First-principles data

When Al3InSb2As2 (Cmm2) is calculated with MACE-MPA-0 (machine-learned potential), the G_H is 25.53 GPa, the VRH Young's modulus is 66.42 GPa, the highest Gamma-point phonon wavenumber of the calculated cell is 304.9 cm⁻¹ and the formation energy referenced to the P-43m phases of Al3InSb4 and Al3InAs4 is 29.18 meV atom⁻¹.

We ran SevenNet-l3i5 (machine-learned potential) on Pt7Au (Fm-3m, #225) and found that its G_H is 50.31 GPa, its VRH Young's modulus is 140.6 GPa, its single-crystal elastic constant C11 is 267.9 GPa, its single-crystal elastic constant C12 is 207.6 GPa, its single-crystal elastic constant C44 is 70.90 GPa and its highest Gamma-point phonon wavenumber of the calculated cell is 153.5 cm⁻¹.

We ran PET-OMat-S (machine-learned potential) on AuCu3Sn4 (Cmce) and found that its G_H is 27.33 GPa, its VRH Young's modulus is 72.49 GPa and its Poisson's ratio (Voigt–Reuss–Hill average) is 0.326.

When NbW3 (Cmmm) is calculated with PET-MAD-S 1.6 (machine-learned potential), the G_H is 99.84 GPa, the VRH Young's modulus is 256.7 GPa, the Poisson's ratio (Voigt–Reuss–Hill average) is 0.285, the polycrystalline longitudinal elastic wave velocity v_l is 4.521 km s⁻¹, the transverse acoustic velocity v_T in polycrystalline form is 2.477 km s⁻¹ and the Debye temperature from elastic constants is 323.4 K.

When PtPdTe4 (P21/c) is calculated with PET-MAD-S 1.6+D3(BJ) (machine-learned potential), the G_H is 12.80 GPa, the VRH Young's modulus is 36.39 GPa, the Poisson's ratio (Voigt–Reuss–Hill average) is 0.421, the polycrystalline longitudinal elastic wave velocity v_l is 3.198 km s⁻¹, the transverse acoustic velocity v_T in polycrystalline form is 1.181 km s⁻¹ and the Debye temperature from elastic constants is 137.5 K.

When Ga2Al3P2As3 (Cm, #8) is calculated with MACE-MPA-0 (machine-learned potential), the G_H is 39.21 GPa, the VRH Young's modulus is 101.6 GPa, the Poisson's ratio (Voigt–Reuss–Hill average) is 0.296, the H_V (empirical estimate) is 5.921 GPa, the polycrystalline longitudinal elastic wave velocity v_l is 5.991 km s⁻¹ and the transverse acoustic velocity v_T in polycrystalline form is 3.225 km s⁻¹.

We ran PET-OMAD-S (machine-learned potential) on SnGe2SeTe2 (P3m1, #156) and found that its G_H is 24.83 GPa, its VRH Young's modulus is 61.70 GPa, its single-crystal elastic constant C11 is 80.42 GPa, its single-crystal elastic constant C12 is 20.97 GPa, its single-crystal elastic constant C13 is 27.91 GPa and its single-crystal elastic constant C33 is 50.62 GPa.

We ran PET-OMAD-S (machine-learned potential) on AlV2Re (Fm-3m, #225) and found that its G_H is 48.60 GPa, its VRH Young's modulus is 135.3 GPa, its single-crystal elastic constant C11 is 233.7 GPa, its single-crystal elastic constant C12 is 197.8 GPa, its single-crystal elastic constant C44 is 92.25 GPa and its highest Gamma-point phonon wavenumber of the calculated cell is 366.2 cm⁻¹.

We ran MACE-MPA-0 (machine-learned potential) on Y2Sc3N5 (Immm, #71) and found that its G_H is 142.0 GPa and its VRH Young's modulus is 340.1 GPa.

We ran PET-OMat-S (machine-learned potential) on Y2AlN3 (Immm, #71) and found that its G_H is 89.73 GPa and its VRH Young's modulus is 227.3 GPa.

We ran SevenNet-0 (machine-learned potential) on Al4GeO8 (C2/m) and found that its G_H is 88.22 GPa, its VRH Young's modulus is 224.5 GPa, its Poisson's ratio (Voigt–Reuss–Hill average) is 0.273, its polycrystalline longitudinal elastic wave velocity v_l is 8.547 km s⁻¹, its transverse acoustic velocity v_T in polycrystalline form is 4.779 km s⁻¹ and its Debye temperature from elastic constants is 730.2 K.

When Zr4Co4Bi3Sb (P-43m, #215) is calculated with PET-OMat-S (machine-learned potential), the G_H is 72.26 GPa, the VRH Young's modulus is 179.7 GPa, the highest Gamma-point phonon wavenumber of the calculated cell is 235.8 cm⁻¹, the formation energy referenced to the F-43m phases of ZrCoBi and ZrCoSb is 3.637 meV atom⁻¹, the Poisson's ratio (Voigt–Reuss–Hill average) is 0.244 and the polycrystalline longitudinal elastic wave velocity v_l is 4.758 km s⁻¹.